First-principles data

1. unsupported 8-cation-layer HfO2 (100) slab cleaved from the tetragonal P42/nmc phase, H2O adsorbed on both surfaces at 4 per 37 Å² each, indexed to lattice parameters 3.6, 3.6 and 5.2 Å: r2SCAN+rVV10 (remark: not checked against measurements; it may have no barrier to the lower form; some molecules are loosely bound and turn easily; sensitive to the arrangement of H; only metastable) mean Bader charge of H2O bound to no cations (at the face with the higher vacuum level) 0.00 e
2. Pca2_1 ZrO2 (010) slab in vacuum (6 cation layers), polarization along c, H2O adsorbed on both sides, 4 per side per 27 Å² surface cell: r2SCAN+rVV10 (remark: not checked against measurements; some molecules are loosely bound and turn easily; sensitive to the arrangement of H) mean Bader charge of H2O bound to no cations (at the face with the higher vacuum level) 0.00 e